DFT results

Cu in Ti at 450 K by r²SCAN → free energy of grain boundary segregation -0.357 eV, segregation energy at the most favorable site -0.398 eV, solute-induced volume change ΔV per solute atom -6.512 Å^3